Simulation summary

| compound | space group | case | method | result |
|---|---|---|---|---|
| La4IrRh3Au2 | Cm, #8 | uniaxial [100] strain of +1.5% | HSE06 | DOS within ~0.2 eV of E_F 0.430 states/eV per atom; E_strained − E_unstrained 1.093 meV/atom; stress along the uniaxial loading direction (positive for tension) 0.934 GPa |
| Cu4Mg2SiGeS8 | Amm2 | - | HSE06 | calculated band gap E_g 2.34 eV |